GdMgBC2 (C2/m, monoclinic)
functional: r2SCAN
G: 49 GPa
Young's modulus E: 127 GPa

NaGa2H7 (C2)
functional: r2SCAN
G: 4.4 GPa
Young's modulus E: 10 GPa

CaCO3 (P321)
functional: r2SCAN
G: 28 GPa
Young's modulus E: 75 GPa
lab value: CaCO3 (calcite, R-3c): shear modulus = 31.81 GPa (298 K, Hill average from measured single-crystal stiffnesses, ultrasonic pulse), Young's modulus = 84 GPa (polycrystal, quasi-isotropic average)

Pt5Al3 (Pbam, orthorhombic)
functional: PBE
G: 62.1 GPa
Young's modulus E: 169 GPa